First-principles data

Task: estimate the MACE-MPA-0 (machine-learned potential) result for Sn substituting for Fe in Fe2Al3Si (Fd-3m) (1 in 8).
Answer: substitution energy 3.43 eV

Q: What does r2SCAN give for the point defect Sb(Pb) in Tl2Pb2Se3 (P-1, #2) (1 out of 8) (remark: doubtful: it includes the strain energy of another functional's geometry)?
A: The substitution energy is 1.43 eV.

Task: estimate the HSE06 result for the point defect Sr(Y) in β-Y2Si2O7 (C2/m, #12) (1 out of 6) (remark: doubtful: it includes the strain energy of another functional's geometry).
Answer: substitution energy 5.18 eV

Task: estimate the PBEsol result for the point defect Nb(V) (site 2 of 3) in V3RuNi3Si5 (R3m, #160) (1 out of 9).
Answer: substitution energy -0.09 eV

Task: estimate the MS0 result for the point defect Sn(Pb) in MgPbBr4 (P2/m, #10) (1 out of 4) (remark: doubtful: it includes the strain energy of another functional's geometry).
Answer: substitution energy 0.51 eV

Task: estimate the MACE-MPA-0 (machine-learned potential) result for Cr substituting for Nb (site 1 of 2) in NbRh (Pmma) (1 in 12).
Answer: substitution energy 0.74 eV

Task: estimate the r2SCAN result for the point defect Bi(Ge) (site 1 of 2) in Y8Ge5Te (I-4, #82) (1 out of 10).
Answer: substitution energy 0.39 eV

Q: What does PBEsol give for the point defect Hf(Sc) in ScGe2 (C2/c, #15) (1 out of 10)?
A: The substitution energy is 0.11 eV.

Task: estimate the r2SCAN+rVV10 result for the point defect Sn(Ga) in Sc2Ni4GaGe3 (P-4m2, #115) (1 out of 4).
Answer: substitution energy 0.90 eV

Q: What does HSE06 give for Ti substituting for In (6-fold site) in brownmillerite Sr2In2O5 (Ima2) (1 in 8) (remark: doubtful: it includes the strain energy of another functional's geometry)?
A: The substitution energy is -4.06 eV.

Task: estimate the PBEsol result for the point defect Zn(Ni) in NiCuGa4 (Fmmm, #69) (1 out of 4).
Answer: substitution energy 1.16 eV

Q: What does r2SCAN give for Ta substituting for V in MoVSe2Te2 (P3m1) (1 in 4) (remark: doubtful: it includes the strain energy of another functional's geometry)?
A: The substitution energy is -0.21 eV.